Mg$_{30}$NiVO$_{32}$ [P4/mmm] was studied in r²SCAN+U, where its conduction-band effective mass along c equals 3.9 m₀.
Li$_2$BeB$_2$O$_5$ [C2/c] was studied in r²SCAN, where its electron effective mass m$_e$* at 2° to [101] equals 0.46 m₀, its electron effective mass m$_e$* at 20° to [10$\bar{1}$] equals 0.69 m₀ and its b-axis electron effective mass equals 1.2 m₀.
Within r²SCAN, Li$_6$BrCl$_5$ [C2/m] is found to have an electron effective mass m$_e$* along the a direction of 0.46 m₀, a b-axis electron effective mass of 0.46 m₀ and a conduction-band effective mass normal to the (001) plane of 0.48 m₀.
Within r²SCAN+rVV10, KNaIn$_2$Br$_8$ [I$\bar{4}$m2] is found to have an in-plane electron effective mass m*$_{ab}$ of 0.52 m₀ and a conduction-band effective mass along c of 0.30 m₀.